Formula, Case, Theory, Remark, Pt 4f7/2 core-level binding energy relative to EF (calibrated against one experimental peak) [eV], ΔBE(Pt 4f7/2) vs. the substrate peak [eV]
clean Pt(111), "surface Pt atom (bonded to 9 Pt, and to O of the adsorbate; 0.1 Å above the adsorbate-free surface's top heavy atom; one of 3 alike) beside intact adsorbed RuO4, coverage 0.94 per nm²", PBEsol ΔSCF on r²SCAN+rVV10 geometries, "its lab check passed, but had no case like this", 71.31, 0.25